Simulation summary

Formula & Space group & System & Theory & Remark & Result \\
\hline
hexagonal La2O3 & #164 & O_i–O_i, charge -1, spin 1/2, about C1 symmetry, nucleus: O with 1 O at 1.44 Å and 4 La at 2.47 to 3.11 Å, part of the defect, 4.31 Å from the atom with the most spin & PBEsol on HSE06 geometries & this charge is never the stable one & a_iso(¹⁷O) -1.07 MHz; anisotropic part b of the ¹⁷O hyperfine interaction (A∥ = a_iso + 2b) 0.52 MHz; ¹⁷O C_Q -16.8 MHz; net unpaired spin inside the atomic Voronoi polyhedron 0.005 electrons \\
(101) surface of α-cristobalite SiO2 with a single-silanol density of 4.9 nm⁻² & - & etch step (*NH)SiF2(CH3) + HCl(g) → *NH2 + SiClF2(CH3)(g) (HCl breaking the last Si-N back bond), 1.63 nm² slab model & r²SCAN+rVV10 & - & vacuum-aligned HOMO level of the starting slab -7.23 eV; vacuum-aligned LUMO level of the starting slab -1.21 eV; highest occupied energy level of the slab relative to vacuum after the reaction step and removal of any gaseous product -6.66 eV; lowest unoccupied energy level of the slab relative to vacuum after the reaction step and removal of any gaseous product -1.34 eV \\
adsorbate-free Ru(0001) & - & C atom (bonded to H and 2 C, and to Ru of the surface; one of 4 alike) of intact adsorbed CpH, surface coverage 0.99 nm⁻² & r²SCAN+rVV10 & - & d_C-H 1.08 Å; lower end of the C–C bond-length range 1.43 Å; d_max(C–C) 1.52 Å; adsorbate–surface C–Ru bond length 2.17 Å; height relative to the topmost heavy atom of the surface before adsorption 2.2 Å \\
monoclinic HfO2 & P21/c & La on Hf's site next to interstitial Cu, net spin 0 μB at charge +2 and 1 μB at charge +1, in a metastable form at charge +1 & HSE & such energies were too low in their lab check & vertical PL energy, conduction band electron captured by the defect at q = +2 3.63 eV \\
monoclinic ZrO2 & - & Ni_i defect, q = +2, without scattering by free carriers, defect density 1e20 cm^-3, a < b < c setting & PBEsol (partly with r²SCAN force constants) + T-matrix and Boltzmann transport & the same calculation in r2SCAN missed its lab check on dopants that give free carriers; the defect's scattering is probably a little low; the host's anharmonic force constants fit less well than usual & lattice thermal conductivity along the a axis at 300 K 9.16 W/(m·K); κ_L along b at 300 K 10.9 W/(m·K); lattice thermal conductivity perpendicular to the ab plane at 300 K 8.13 W/(m·K) \\
the reactant complex of the gas-phase protolysis Ti(CH3CH(CH3)O)4 + HI → Ti(CH3CH(CH3)O)3I + CH3CH(CH3)OH & - & singlet & r²SCAN-D4//ωB97X-D3(BJ) & not checked against measurements & relative enthalpy at 298 K (vs. separated reactants) -39.2 kJ mol⁻¹ \\
amorphous In-Zn oxide (In:Zn = 1:1) & - & In atom (bonded to 5 O; 3.95 Å from the defect) at interstitial H (charge -1; as a hydroxyl; nearest metals Zn at 2.5 Å, In at 2.6 Å, In at 2.8 Å, Zn at 2.8 Å and In at 3.5 Å) & r²SCAN & such values missed their lab check, which had only other elements; a learned potential made the glass; it may ionize in a larger cell; metals trap two of the electrons, and in HSE06 such forms are almost never as stable as charge +1; includes a lasting rearrangement of the glass & C_Q (e²qQ/h) of ¹¹⁵In 170 MHz; EFG asymmetry parameter η 0.77 \\
amorphous InGaZnO4 with a surface OH density of 6.9 nm⁻² & - & band of the C-C stretch of CH3 bonded to C (mixed with the skeletal bend at SiH2 bonded to N and O; bend of OH bonded to Ga and In; the 4th highest in wavenumber of 4 such; one mode per cell) at the reacting site before the step O-SiH2(NHtBu)* + H2O → O-SiH2(OH)* + tBuNH2 (earlier: SiH2(NHtBu)2 binds at O-H and loses NHtBu as tBuNH2), A_cell = 1.2 nm² & rev-vdW-DF2 & one small patch, and a learned potential made the glass & mean bond length ⟨r⟩ of the stretching bonds 1.535 Å \\
interstitial H near the interface of amorphous Al2O3 on monolayer MoS2 & - & 0.3 Å into the monolayer MoS2 from interface 2, bonded to 1 O at charge +1, bonded to 1 S at charge -1 & HISS & one site in one model; a metastable level in HSE06; the same calculation in HSE06 missed its lab check & CTL (0/-1) referenced to the VBM of single-layer MoS2 2.01 eV \\
hydroxylated bixbyite Y2O3(111), with 3.1 bridging OH per nm² & - & band of the bend of OH bonded to three Y (the higher in wavenumber of 2 such; 2 modes per cell) at the reacting site before the step O-H* + MoO2Cl2 → O-MoO2Cl* + HCl, 1.9 nm² cell & r²SCAN+rVV10 & such values missed their lab check in r2SCAN+rVV10 & harmonic freq. (intensity-weighted avg.) 559 cm⁻¹; harmonic freq. (deuterated, H → D) 413 cm⁻¹ \\
rutile SnO2 & P42/mnm & Ni on Sn's site, charge +1, spin 1/2, about C2v symmetry, nucleus: O with 1 Ni at 1.91 Å and 2 Sn at 2.09 to 2.11 Å, 2.66 Å from the atom with the most spin, mean of 4 alike & r²SCAN on HSE06 geometries & in a test radical the isotropic part was over 25% off the all-electron value & a_iso(¹⁷O) -4.21 MHz; anisotropic part b of the ¹⁷O hyperfine interaction (A∥ = a_iso + 2b) -7.17 MHz \\
GaN (10-10) slab with every top Ga bonded to one OH and every top N to one H, plus 4.1 adsorbed HCl per nm² & - & reaction HCl(g) → HCl(surface, split or whole), A = 0.99 nm² per surface cell & r²SCAN+rVV10 & not checked against measurements; a rebuilt layer, which a real surface needn't reach & avg. reaction energy, zero to current coverage -1.20 eV; coverage-averaged reaction energy, 2.0 nm⁻² → this coverage -1.17 eV \\
gas-phase dissociative ionization e⁻ + Si(GeH3)(NMe2)3 → Si(GeH3)(NMe2)2⁺ + NMe2 + 2 e⁻ & - & - & r²SCAN-D4//ωB97X-D3(BJ) & not checked against measurements & thermochemical threshold at 0 K 9.02 eV \\
amorphous In-Ga-O with In:Ga = 1:1 & - & Ga atom (bonded to 4 O at 1.84 to 1.89 Å), pristine, quenched model 5 & HSE06 on r²SCAN geometries & such values missed their lab check; a learned potential made the glass & NQCC C_Q for Ga-71 9.5 MHz \\
R3m γ-InSe with 3.12% Br_Se (Br concentration 5.3×10²⁰ cm⁻³) & - & bulk layered crystal, neutral dopants (q = 0) in a periodic array, site coordinated by 3 In in the higher-z half of its layer, cell vectors fixed at the undoped r2SCAN+rVV10 lattice, site symmetry 3m, no spin-orbit interaction & r²SCAN on r²SCAN+rVV10 geometries & not checked against measurements; another form is close in energy, and other methods may prefer it & number of free electrons per dopant atom 1 \\
sapphire (Al2O3) & - & V_O–V_O, μ_tot(q = +2) = 0 μB, μ_tot(q = +1) = 1 μB & r²SCAN + one-dimensional multiphonon theory with HSE06 coupling & other routes probably dominate; such values missed their lab check badly, and real capture can be far faster & direct NMP hole capture cross section, 300 K, charge state +1 4.7e-24 cm² \\